DFT results

In$_2$CuAgSe$_4$ (No. 82), (110) slab by r2SCAN+rVV10 -> surface energy σ 0.5 J m⁻²
Ru$_3$Ba$_6$O$_{14}$ (No. 143), (01$\bar{1}$1) slab by r2SCAN meta-GGA -> surface energy σ 0.4 J m⁻²
MgP$_4$ (No. 14), (111) slab by r2SCAN meta-GGA (remark: may be polar) -> surface energy σ 0.8 J m⁻²
ZnMg$_3$Te$_4$ (No. 31), (100) slab by r2SCAN meta-GGA -> surface energy σ 0.3 J m⁻²
In$_2$ZnGeN$_4$ (No. 7), (230) slab by r2SCAN+rVV10 (remark: may be polar) -> surface energy σ 1.8 J m⁻²
Zn$_{12}$CdMg$_3$Te$_{16}$ (No. 119), (001) slab by r2SCAN meta-GGA -> surface energy σ 0.4 J m⁻²
Nb$_2$MgO$_6$ (No. 136), (110) slab by r2SCAN meta-GGA -> surface energy σ 1.0 J m⁻²
AgBa$_2$Te$_4$ (No. 115), (112) slab by r2SCAN meta-GGA -> surface energy σ 0.4 J m⁻²